crystal; space group; system; expt.; functional; remark; result
Pt2Se3; Cmcm; -; -; r2SCAN meta-GGA; -; density of states within about 0.2 eV of the Fermi level 0.254 states/eV per atom
hexagonal Zr₂SiC; P6₃/mmc, no. 194; on the lattice of Nb2SiC; -; rVV10; -; density of states within about 0.2 eV of the Fermi level 0.384 states/eV per atom
MoNb6Au; Amm2; -; -; PET-MAD-S 1.6 (machine-learned potential); -; bulk modulus 146 GPa
cubic MgTiF₆; Fm3̄m, no. 225; -; -; LDA+U; doubtful; mean electron effective mass 2.14 m_e
hexagonal SrNiO₃; -; -; -; HISS; -; theoretical smallest direct gap 3.946 eV
hexagonal SrH₂; P6₃/mmc, no. 194; -; SrH2 (distorted PbCl2 type, Pnma): formation enthalpy = -42.3 kcal/mol; AM05; -; formation energy -0.61 eV/atom
orthorhombic BiN₂F₅; Immm, no. 71; on the lattice of SbN2F5; -; HSE06+D3; -; "mean distance to the nearest neighbour 1.751 Å; mean distance from the Bi site to its 6 nearest neighbours 1.979 Å"
C54 TiSi₂; -; +0.75% shear strain between [100] and [001]; -; r2SCAN meta-GGA; -; "mean distance to the nearest neighbour 2.527 Å; shortest distance from Ti to its first shell of neighbours 2.543 Å; longest distance from Ti to its first shell of neighbours 2.781 Å"
tetragonal ScZrBi; P4/nmm, no. 129; -; -; PET-OMat-S (machine-learned potential); -; "shear modulus (Hill average) 13.76 GPa; Young's modulus (Hill average) 38.73 GPa; elastic constant C11 70.83 GPa; elastic constant C12 68.28 GPa; elastic constant C13 55.45 GPa; elastic constant C33 143.8 GPa"
tetragonal VCuCd₂; P4/mmm, no. 123; on the lattice of VCuGa2; -; r2SCAN meta-GGA; doubtful: a control may not isolate what it is meant to, or may not be quite as described; "shear modulus (Hill average) 81.41 GPa; Young's modulus (Hill average) 223.0 GPa; elastic constant C11 341.1 GPa; elastic constant C12 251.1 GPa; elastic constant C13 265.4 GPa; elastic constant C33 314.6 GPa"
AlB2-type MnB₂; P6/mmm, no. 191; +3.38% shear strain between [1-100] and [0001]; unstrained MnB2 (P6/mmm): saturation moment per atom = 0.19 μB (per Mn atom, corrected for Mn3B4 impurity); SCAN; -; net magnetic moment 0.00 μB/atom
tetragonal Pb₄SnS₃Se₂; I4/mmm, no. 139; -; -; PET-MAD-S 1.6 (machine-learned potential); without LO-TO splitting; highest zone-center phonon frequency 222 cm-1